DFT results

The (010) surface of In2Ga3As4Sb (space group Cm) (8.4 Å film) was studied in DFT-PBEsol, where its average nearest-neighbor distance equals 2.505 Å, its slab thickness between the outermost nuclei equals 7.043 Å and its shortest interatomic distance equals 2.436 Å.
The (010) facet of ZnCd₂S₂Se (space group Cm, monoclinic) (8.0 Å thick film) was studied in DFT (LDA), where its average nearest-neighbor distance equals 2.342 Å, its slab thickness between the outermost nuclei equals 6.621 Å and its shortest interatomic distance equals 2.224 Å.
Within rVV10, a free-standing 2D crystal of Ge₂SSe (space group P2₁/m, monoclinic) (1L nanosheet) is found to have an average nearest-neighbor distance of 2.503 Å, a thickness between the outermost atoms of 2.674 Å, a unit cell dimension a of 3.886 Å and a b lattice parameter of 8.703 Å.
Within DFT-PBE, a (110) film of Sc2BC2 (about 9 Å thick, with Li for the outermost Sc) is found to have an average nearest-neighbor distance of 1.723 Å, a thickness between the outermost atoms of 7.100 Å and a distance from a substituent to the closest unsubstituted atom of the slab of 2.118 Å.
Within DFT (r2SCAN), the (112̄0) facet of PbCdSTe (space group R3m, rhombohedral) (6.3 Å thick film) is found to have an average nearest-neighbor distance of 2.681 Å, a slab thickness between the outermost nuclei of 5.352 Å and a shortest interatomic distance of 2.515 Å.
The (112̄0) facet of Sn₂PdAu (space group P3̄m1, trigonal) (6.3 Å thick film) was studied in DFT-PBE, where its average nearest-neighbor distance equals 2.729 Å, its slab thickness between the outermost nuclei equals 4.113 Å and its shortest interatomic distance equals 2.669 Å.
Within DFT-PBE, the (110) facet of TaVC₂ (space group P4/mmm, tetragonal) (8.7 Å thick film) is found to have an average nearest-neighbor distance of 2.075 Å, a slab thickness between the outermost nuclei of 6.626 Å and a shortest interatomic distance of 1.940 Å.
A free-standing 2D crystal of PtZrSe₄ was studied in DFT-PBEsol, where its average nearest-neighbor distance equals 2.562 Å, its thickness between the outermost atoms equals 3.229 Å, its average distance d_avg from Pt to the 6 nearest atoms equals 2.538 Å and its average distance d_avg from Zr to the 6 nearest atoms equals 2.676 Å.
The (112̄0) facet of PtCs₂C₂ (space group P3̄m1, trigonal) (11.5 Å thick film) was studied in DFT (r2SCAN), where its average nearest-neighbor distance equals 2.154 Å, its slab thickness between the outermost nuclei equals 8.822 Å and its shortest interatomic distance equals 1.268 Å.
Within DFT-PBE, the (11-20) surface of Al3Sb2As (space group P3m1) (8.6 Å film) is found to have an average nearest-neighbor distance of 2.574 Å, a slab thickness between the outermost nuclei of 7.257 Å and a shortest interatomic distance of 2.449 Å.
Within DFT-PBE, the (101̄0) facet of TiO (space group P6̄2m, hexagonal) (11.6 Å thick film) is found to have an average nearest-neighbor distance of 2.024 Å, a slab thickness between the outermost nuclei of 9.746 Å and a shortest interatomic distance of 1.977 Å.
The (001) facet of arsenopyrite-type RuSbS (5.7 Å thick film) was studied in DFT-PBEsol, where its average nearest-neighbor distance equals 2.377 Å, its slab thickness between the outermost nuclei equals 3.967 Å and its shortest interatomic distance equals 2.275 Å.
A thin (001)-oriented layer of W (~14 Å thick, outermost W replaced by Ta) was studied in DFT-PBE, where its average nearest-neighbor distance equals 2.743 Å, its thickness between the outermost atoms equals 12.65 Å and its distance from a substituent to the closest unsubstituted atom of the slab equals 2.731 Å.
The (001) facet of In₂O₃ (space group C2/c, monoclinic) (7.9 Å thick film) was studied in DFT-PBEsol, where its average nearest-neighbor distance equals 2.032 Å, its slab thickness between the outermost nuclei equals 6.928 Å and its shortest interatomic distance equals 1.937 Å.
A (010) film of ZrTiSi2 (about 14 Å thick (on the ordered crystal's own axes), with Nb for the outermost Zr) was studied in DFT-PBE, where its average nearest-neighbor distance equals 2.518 Å, its thickness between the outermost atoms equals 11.46 Å and its distance from a substituent to the closest unsubstituted atom of the slab equals 2.520 Å.
The (001) facet of W₂NbSi₆ (space group C2/m, monoclinic) (9.0 Å thick film) was studied in DFT-PBE, where its average nearest-neighbor distance equals 2.537 Å, its slab thickness between the outermost nuclei equals 8.141 Å and its shortest interatomic distance equals 2.451 Å.
The (101̄0) facet of wurtzite InSb (8.1 Å thick film) was studied in DFT-PBE, where its average nearest-neighbor distance equals 2.825 Å, its slab thickness between the outermost nuclei equals 6.073 Å and its shortest interatomic distance equals 2.788 Å.
Within rev-vdW-DF2, a free-standing 2D crystal of MnCdCl₄ (space group C2/m, monoclinic) (1L nanosheet) is found to have an average nearest-neighbor distance of 2.559 Å, a thickness between the outermost atoms of 2.889 Å, a unit cell dimension a of 3.744 Å and a b lattice parameter of 6.522 Å.
The (11-20) surface of RuPt (space group P-6m2) (8.2 Å film) was studied in DFT (r2SCAN), where its average nearest-neighbor distance equals 2.581 Å, its slab thickness between the outermost nuclei equals 6.774 Å and its shortest interatomic distance equals 2.477 Å.
The (010) facet of Nb₃CN₂ (space group Amm2, orthorhombic) (13.7 Å thick film) was studied in DFT (r2SCAN), where its average nearest-neighbor distance equals 2.062 Å, its slab thickness between the outermost nuclei equals 12.78 Å and its shortest interatomic distance equals 1.976 Å.
Within r2SCAN+D3(BJ), a free-standing 2D crystal of As₂Se₃ (space group C2/m, monoclinic) (2 monolayers) is found to have an average nearest-neighbor distance of 2.477 Å, a thickness between the outermost atoms of 12.75 Å and a mean layer spacing of 6.824 Å.
Within DFT-PBE, a (11-20) film of Sc2Al (about 7 Å thick, with Zr for the outermost Sc) is found to have an average nearest-neighbor distance of 2.901 Å, a thickness between the outermost atoms of 4.924 Å and a distance from a substituent to the closest unsubstituted atom of the slab of 2.830 Å.
Within DFT-PBE, the (100) facet of NiPd (space group C2/m, monoclinic) (4.3 Å thick film) is found to have an average nearest-neighbor distance of 2.523 Å, a slab thickness between the outermost nuclei of 2.319 Å and a shortest interatomic distance of 2.431 Å.
The (001) facet of rock-salt YAs (11.7 Å thick film) was studied in DFT-PBE, where its average nearest-neighbor distance equals 2.871 Å, its slab thickness between the outermost nuclei equals 8.887 Å and its shortest interatomic distance equals 2.827 Å.